First-principles data

Task: estimate the AM05 result for YScHf2Ag2 (space group P-1) (remark: doubtful: it includes the strain energy of another functional's geometry).
Answer: E_mix (ref. ScHfAg and YHfAg, both Cmcm) 9.378 meV per atom